Calculated properties

According to r2SCAN, BaLaAl$_6$ [Pmma] has a maximum atomic magnetic moment μ$_{max}$ of 0.04 μB, a saturation magnetic polarisation J$_s$ of 0.02 T and a magnitude of the spin polarisation P at the Fermi energy of 3 %.
According to r2SCAN, Gd$_2$O$_2$Se$_3$ [Fmm2] has a maximum atomic magnetic moment μ$_{max}$ of 6.85 μB, a saturation magnetic polarisation J$_s$ of 0.00 T and an E(lowest non-FM order) − E(FM) of -4 meV per magnetic atom.